| Formula | Theory | Remark | Segregation energy from the same defect in bulk TaN (negative if bound) [eV] |
|---|---|---|---|
| diffusion of the interstitial Cu along the Σ13 (31-40) twin boundary in WC-type TaN | GGA-PBEsol | not checked against measurements | -5.49 |